Crystal	Symmetry	Functional	Occupation n_5p per Cs atom	Occupied Cs 5p band centre relative to the VBM [eV]	Occupation n_5s per In atom	Occupied In 5s band centre relative to the VBM [eV]	Occupation n_5p per In atom	Occupation n_3p per Cl atom
CsIn3Cl8	P-3m1	r2SCAN+rVV10	6.0	-6.65	1.2	-3.59	1.1	5.5